Simulation summary

HSE06 hybrid DFT predicts that a Si dangling bond (backed by two Si and one O) with Sb in place of the Si near the interface of La-doped HfO2/SiO2 on Si(001) (0.4 Å into the silicon from its lower (001) interface with SiO2 (interface 4)) (remark: one site in one model; not checked against measurements) has a passivation reaction energy (negative if exothermic) exchanging atoms with rhombohedral Sb and Si (Fermi level at mid-gap of Si) of -0.16 eV.